At the PBEsol level, SnZn3Ti4O12 (space group Im-3) shows an enthalpy of formation of -2.41 eV per atom.
According to PBEsol, Ca3Y3Sn2 (space group Pmmm) has an enthalpy of formation of -0.42 eV per atom.
At the PBE level, RuIrNi2Al4 (space group R-3m) shows an enthalpy of formation of -0.73 eV per atom.
At the PBEsol level, FeCoS2 (space group R-3m) shows an enthalpy of formation of -0.19 eV per atom.
At the PBEsol level, hexagonal Gd2O3 (space group P-3m1) shows an enthalpy of formation of -3.56 eV per atom. Experiment gives Gd2O3 (C-type cubic (bixbyite), Ia-3) a formation enthalpy of -1830 kJ/mol (298 K).
According to PBEsol, NaLaTi2O6 (space group P4/mmm) has an enthalpy of formation of -3.17 eV per atom.
At the MACE-MPA-0 (machine-learned potential) level, NaMgBO3 (space group C2/c) shows an enthalpy of formation of -2.55 eV per atom.
At the LDA level, Ga4S3Te3 (space group C2/m) (remark: doubtful: it includes the strain energy of another functional's geometry) shows an enthalpy of formation of -0.37 eV per atom.
At the PBE level, Ta3NiAl2B (space group Fd-3m) shows an enthalpy of formation of -0.53 eV per atom.
At the SevenNet-l3i5 (machine-learned potential) level, ScGaAl2O6 (space group R3) shows an enthalpy of formation of -2.81 eV per atom.
At the PET-OMat-S (machine-learned potential) level, Ga6AlSb7 (space group R3m) shows an enthalpy of formation of -0.14 eV per atom.
According to PBE, Ni2OS (space group P3m1) (remark: doubtful: it includes the strain energy of another functional's geometry) has an enthalpy of formation of -0.40 eV per atom.
At the PBEsol level, AuSbSe2 (space group R3m) shows an enthalpy of formation of -0.07 eV per atom.
According to PET-OMat-S (machine-learned potential), RhCo (space group R-3m) has an enthalpy of formation of 0.07 eV per atom.
At the rev-vdW-DF2 level, ScB5As6 (space group Amm2) shows an enthalpy of formation of 0.46 eV per atom.
At the PBEsol level, TaNbSe5 (space group P2/m) shows an enthalpy of formation of -0.37 eV per atom.